According to rev-vdW-DF2, solid Fe(C19H33)(C5H5) (C19H33 has SMILES CCCCCCCCCCCCCCc1ccc[cH-]1) (molecular crystal, space group C2/c, 4 formula units per primitive cell) (remark: this method missed its lab check on differences between like compounds; this functional's sublimation energies depend on the pseudopotentials) has a static sublimation energy (no vibrations) of 188.3 kJ/mol, a sublimation enthalpy at 298 K (estimated as the static energy minus 2RT) of 183.3 kJ/mol, an energy to separate the crystal into unrelaxed molecules of 190.5 kJ/mol and an energy change of a free molecule on relaxing from its shape in the crystal of -2.2 kJ/mol.